{"compound": "Ag2 I1 K1 S1", "space_group": "Fmm2, #42", "method": "HSE06", "theoretical band gap [eV]": 1.67}
{"compound": "Na7SnAs", "space_group": "P3m1", "method": "PBE", "average volume per atom [Å3/atom]": 26.6}
{"compound": "Al1 O4 V1", "space_group": "P21/c, #14", "method": "r2SCAN", "enthalpy of formation [eV/atom]": -2.82}
{"compound": "RbSm2CuSe4", "space_group": "Cmcm", "method": "PBE", "crystallographic density Dx [g cm⁻³]": 5.69, "E_compound − E_competing phases [meV/atom]": -23}